single Ar atom inserted into amorphous Ta2N, in one cell, at the most stable site, with nearby atoms N 2.71, N 2.72, Ta 2.74, N 2.81, Ta 2.82, Ta 2.86, N 2.92, N 2.97, Ta 3.17, Ta 3.30, Ta 3.38, Ta 3.47 Å away, without zero-point energy | PBEsol on rescaled r2SCAN geometries (remark: not checked against measurements; the glass itself settled at a site, which makes this unsure; a learned potential made the glass) | solution energy at the most stable site per atom, relative to Ar gas: 3.58 eV
single S atom inserted into amorphous TiSi, one amorphous cell, energetically most favourable site, Ti 2.36 Å, Ti 2.39 Å, Ti 2.41 Å, Ti 2.43 Å, Ti 2.50 Å nearby, zero-point energy excluded | PBEsol on rescaled r2SCAN geometries (remark: not checked against measurements; a site's energy may be too low, if the glass itself settled; a most stable site has a host atom moved to another place, and a lower one may have been missed; a learned potential made the glass) | solution energy per atom at the most stable site relative to triplet S2 gas: -2.61 eV
single F atom inserted into amorphous Ti42C17N41, averaged over structural models, ZPE neglected | RPBE on rescaled r2SCAN geometries (remark: not checked against measurements; a site's energy may be too low, if the glass itself settled; a cell of the glass isn't fully settled; a most stable site has a host atom moved to another place, and a lower one may have been missed; the glass itself settled at a site, which makes this unsure; a learned potential made the glass) | ΔE_sol per atom from F2(g) at the lowest-energy site: -3.83 eV
single S atom inserted into amorphous TaN, averaged over structural models, ZPE neglected | RPBE on rescaled r2SCAN geometries (remark: not checked against measurements; the glass itself settled at a site, which makes this unsure; a most stable site has a host atom moved to another place, and a lower one may have been missed; a cell of the glass isn't fully settled; a learned potential made the glass) | solution energy per atom at the most stable site relative to triplet S2 gas: -1.33 eV
single C atom inserted into amorphous Ta50C25N25, averaged over structural models, ZPE neglected | RPBE on rescaled r2SCAN geometries (remark: not checked against measurements; a most stable site has a host atom moved to another place, and a lower one may have been missed; a learned potential made the glass) | E_sol per atom at the most stable site, diamond reference: -0.28 eV
single Cl atom inserted into amorphous W2N, averaged over structural models, ZPE neglected | RPBE on rescaled r2SCAN geometries (remark: not checked against measurements; the glass itself settled at a site, which makes this unsure; a cell of the glass isn't fully settled; a most stable site has a host atom moved to another place, and a lower one may have been missed; a learned potential made the glass) | ΔE_sol per atom from Cl2(g) at the lowest-energy site: 0.56 eV
single C atom inserted into amorphous MoN, one amorphous cell, energetically most favourable site, Mo 2.02 Å, Mo 2.07 Å, Mo 2.07 Å, Mo 2.12 Å, Mo 2.16 Å nearby, zero-point energy excluded | PBEsol on rescaled r2SCAN geometries (remark: not checked against measurements; a most stable site has a host atom moved to another place, and a lower one may have been missed; a learned potential made the glass) | E_sol per atom at the most stable site, diamond reference: 0.05 eV
an extra Ar atom in amorphous Ru50Ta50, in one cell, at the most stable site, with nearby atoms Ta 2.55, Ru 2.63, Ta 2.64, Ta 2.76, Ru 2.89, Ta 2.90, Ta 3.24 Å away, without zero-point energy | PBEsol on rescaled r2SCAN geometries (remark: not checked against measurements; a most stable site has a host atom moved to another place, and a lower one may have been missed; a learned potential made the glass) | solution energy at the most stable site per atom, relative to Ar gas: 6.07 eV
an extra F atom in amorphous Ir45Ta55, in one cell, at the most stable site, with nearby atoms Ta 2.12, Ta 2.13, Ta 2.15, Ta 2.67 Å away, without zero-point energy | PBEsol on rescaled r2SCAN geometries (remark: not checked against measurements; a learned potential made the glass) | ΔE_sol per atom from F2(g) at the lowest-energy site: -2.75 eV
single Cl atom inserted into amorphous Ta50C25N25, before zero-point correction, for one supercell, atom in its lowest-energy position 2.49 Å, 2.53 Å and 3.08 Å from three nearby Ta atoms | PBEsol on rescaled r2SCAN geometries (remark: not checked against measurements; a site's energy may be too low, if the glass itself settled; a most stable site has a host atom moved to another place, and a lower one may have been missed; a learned potential made the glass) | ΔE_sol per atom from Cl2(g) at the lowest-energy site: -1.64 eV
single N atom inserted into amorphous Al60Ti40, averaged over structural models, ZPE neglected | DFT (r2SCAN) (remark: not checked against measurements; a learned potential made the glass) | ΔE_sol per atom from N2(g) at the lowest-energy site: -2.97 eV
single C atom inserted into amorphous Ta4N, averaged over structural models, ZPE neglected | PBEsol on rescaled r2SCAN geometries (remark: not checked against measurements; a cell of the glass isn't fully settled; a most stable site has a host atom moved to another place, and a lower one may have been missed; the glass itself settled at a site, which makes this unsure; a learned potential made the glass) | E_sol per atom at the most stable site, diamond reference: -1.60 eV